{"formula": "monoclinic InGaZnO4", "sg": "No. 10", "case": "W_{In}–Li_{Zn} complex, cation-ordered structure, lowest-energy configuration for each charge state", "xc": "r2SCAN", "remark": "the supercell may bias an open shell's anisotropy; not checked against measurements", "slope of the formation energy with tensile biaxial strain in the (001) plane (charge +1, Fermi level at the valence band top) [meV/%]": 120, "slope of the formation energy with tensile strain under uniaxial stress along [100] (charge +1, Fermi level at the valence band top) [meV/%]": 20}
{"formula": "amorphous SiO2 with a methylated surface, used as a model of SiOCH, having 2.8 Si-CH3 and 1.4 OH per square nanometer", "case": "reaction C-H* + RuO4 → C-(RuO4·H)* at a full inhibitor layer of acetic acid (bound by AcOH + OH* → C2H3O2* + H2O; 0.7 per nm²), A = 1.45 nm², P = 10 Pa", "xc": "transition-state theory on optB88-vdW//r2SCAN+rVV10", "remark": "not checked against measurements; one patch of a glass that a learned potential made; the product can fall back, so it assumes a further step that takes 1 s; the slab may have a lower form; with estimated vibrations", "log10 of the net rate per site in s⁻¹, ignoring competing reactions (150 °C)": -6.8, "log10 of the net rate per site in s⁻¹, ignoring competing reactions (250 °C)": -6.2, "log10 of the net rate per site in s⁻¹, ignoring competing reactions (350 °C)": -7.2}